| Crystal | Space group | Method | Remark | Result |
|---|---|---|---|---|
| BiFO₂Pb | P2₁/m | SevenNet-l3i5 (machine-learned potential) | - | arithmetic mean of the Voigt and Reuss shear moduli 17.50 GPa; VRH Young's modulus 46.80 GPa; Hill-averaged Poisson ratio 0.337; aggregate compressional wave velocity V_P 2.953 km s⁻¹; isotropic aggregate V_S 1.464 km s⁻¹; Debye temperature from elastic wave velocities 183.3 K |
| CdLiSb | F-43m | GGA-PBEsol | - | enthalpy of formation -0.37 eV per atom |
| AlGaIn₂N₄ | P-42m | r²SCAN | - | volume 13.1 A^3/atom |
| BaO₅Ti₂ | Pmmn | GGA-PBEsol | doubtful | electron effective mass 1.38 m_0 |